orthorhombic HfTa2N4(023) surface (Cmcm) by the study of adsorption in BEEF-vdW (on RPBE's structures) => spread of the adsorption energy of O over BEEF-vdW's ensemble 0.23 eV
tetragonal TiMnPt2(111) surface (P4/mmm) by the study of adsorption in BEEF-vdW (on RPBE's structures) => spread of the adsorption energy of O over BEEF-vdW's ensemble 0.18 eV, spread of the adsorption energy of N over BEEF-vdW's ensemble 0.22 eV, spread of the adsorption energy of N less that of O over BEEF-vdW's ensemble 0.22 eV
monoclinic Mn2Fe3Al4(100-1) surface (C2/m), slab: large by the study of adsorption in BEEF-vdW (on RPBE's structures) => spread of the adsorption energy of O over BEEF-vdW's ensemble 0.22 eV, spread of the adsorption energy of OOH over BEEF-vdW's ensemble 0.37 eV, spread of the adsorption energy of O less that of OOH over BEEF-vdW's ensemble 0.27 eV
trigonal MnCo3Ge2(0001) surface (P-3m1) by the study of adsorption in BEEF-vdW (on RPBE's structures) => spread of the adsorption energy of O over BEEF-vdW's ensemble 0.29 eV
tetragonal Fe3CoAl4(104) surface (P4/mmm) by the study of adsorption in BEEF-vdW (on RPBE's structures) => spread of the adsorption energy of O over BEEF-vdW's ensemble 0.31 eV
orthorhombic Y3ZrN4(201) surface (Cmmm) by the study of adsorption in BEEF-vdW (on RPBE's structures) => spread of the adsorption energy of O over BEEF-vdW's ensemble 0.52 eV
YZr3N4 (Pm-3m), (100) surface by the study of adsorption in BEEF-vdW (on RPBE's structures) => spread of the adsorption energy of O over BEEF-vdW's ensemble 0.34 eV
B2 FeCo(110) surface by the study of adsorption in BEEF-vdW (on RPBE's structures) => spread of the adsorption energy of O over BEEF-vdW's ensemble 0.22 eV
tetragonal SrAg2Si2(112) surface (I4/mmm) by the study of adsorption in BEEF-vdW (on RPBE's structures) => spread of the adsorption energy of O over BEEF-vdW's ensemble 0.27 eV, spread of the adsorption energy of OOH over BEEF-vdW's ensemble 0.44 eV, spread of the adsorption energy of O less that of OOH over BEEF-vdW's ensemble 0.27 eV
orthorhombic Ti2Ta3B6(001) surface (Amm2), slab: large by the study of adsorption in BEEF-vdW (on RPBE's structures) => spread of the adsorption energy of O over BEEF-vdW's ensemble 0.20 eV
orthorhombic FeCoP(210) surface (Pnma) by the study of adsorption in BEEF-vdW (on RPBE's structures) => spread of the adsorption energy of O over BEEF-vdW's ensemble 0.28 eV
Fe5Ni2 (C2/m), (31-1) surface, slab: large by the study of adsorption in BEEF-vdW (on RPBE's structures) => spread of the adsorption energy of O over BEEF-vdW's ensemble 0.20 eV
CrB-type ZrSi(111) surface by the study of adsorption in BEEF-vdW (on RPBE's structures) => spread of the adsorption energy of O over BEEF-vdW's ensemble 0.28 eV
orthorhombic TaPd2(001) surface (Immm) by the study of adsorption in BEEF-vdW (on RPBE's structures) => spread of the adsorption energy of O over BEEF-vdW's ensemble 0.20 eV
Mn4FeSi3 (P-31m), (0001) surface by the study of adsorption in BEEF-vdW (on RPBE's structures) => spread of the adsorption energy of O over BEEF-vdW's ensemble 0.25 eV
cubic W2Co21B6(111) surface (Fm-3m) by the study of adsorption in BEEF-vdW (on RPBE's structures) => spread of the adsorption energy of O over BEEF-vdW's ensemble 0.16 eV
tetragonal Fe3Co(100) surface (P4/mmm) by the study of adsorption in BEEF-vdW (on RPBE's structures) => spread of the adsorption energy of O over BEEF-vdW's ensemble 0.20 eV
epsilon-Ti2N (P42/mnm), (110) surface by the study of adsorption in BEEF-vdW (on RPBE's structures) => spread of the adsorption energy of O over BEEF-vdW's ensemble 0.28 eV
FeCoGa (P-3m1), (0001) surface by the study of adsorption in BEEF-vdW (on RPBE's structures) => spread of the adsorption energy of O over BEEF-vdW's ensemble 0.22 eV
silver subfluoride (Ag2F), (01-11) facet by the study of adsorption in BEEF-vdW (on RPBE's structures) => spread of the adsorption energy of O over BEEF-vdW's ensemble 0.31 eV, spread of the adsorption energy of OOH over BEEF-vdW's ensemble 0.38 eV, spread of the adsorption energy of O less that of OOH over BEEF-vdW's ensemble 0.20 eV
orthorhombic MnFeCo2P2(102) surface (Pmc21) by the study of adsorption in BEEF-vdW (on RPBE's structures) => spread of the adsorption energy of O over BEEF-vdW's ensemble 0.27 eV
Ni2In-type MnNiGa(10-12) surface by the study of adsorption in BEEF-vdW (on RPBE's structures) => spread of the adsorption energy of O over BEEF-vdW's ensemble 0.23 eV, spread of the adsorption energy of N over BEEF-vdW's ensemble 0.27 eV, spread of the adsorption energy of N less that of O over BEEF-vdW's ensemble 0.28 eV